DFT results

1. clean Si(001)-2×1 covered by a two-atomic-layer Ge overlayer, reaction BH3(g) → BH2* + H* (dissociative adsorption) at the two atoms of one dimer (bare Ge and bare Ge), 2.36 nm² supercell: r²SCAN+rVV10 transition-state interatomic distance of the B–Ge bond made in the reaction 2.02 Å, transition-state interatomic distance of the H–Ge bond made in the reaction 1.58 Å, transition-state interatomic distance of the B–H bond broken in the reaction 1.87 Å, lower bound on ν‡ (imaginary mode, absolute value) 405 1/cm